| crystal | symmetry | theory | remark | result |
|---|---|---|---|---|
| Rh4Sb | I4/m | r2SCAN meta-GGA | - | shortest Rh–Sb distance 2.69 Å |
| In2MgSr2 | C2/m | r2SCAN meta-GGA | metallic, and in good metals electrons carry most of the heat | bulk modulus divided by modulus of rigidity 2.07; speed of longitudinal sound waves 3.47 km s⁻¹; shear sound velocity 1.88 km s⁻¹; Debye velocity 2.10 km s⁻¹; θD 195 K; minimum lattice thermal conductivity 0.39 W m⁻¹ K⁻¹ |
| SnZnTi | Cmmm | r2SCAN meta-GGA | - | average volume per atom 17.6 Å³/atom |
| In4Pt4Sr3 | Immm | r2SCAN meta-GGA | - | L* value 77; CIELAB red-green coordinate a* 2; CIELAB b* 11; C* (CIELAB color) 11 |